First-principles data

With r2SCAN, we obtain for NH6AsO4 [I-42d] a max. electronic part of the linear EO coefficient r of 0.54 pm/V.
With r2SCAN, we obtain for LiGaSe2 [Pna21] (at 300 K) an a-axis lattice thermal conductivity of 7.5 W/m·K, a lattice thermal conductivity κ<sub>l</sub> in the b direction of 7.1 W/m·K and a lattice part of the thermal conductivity along c of 8.5 W/m·K.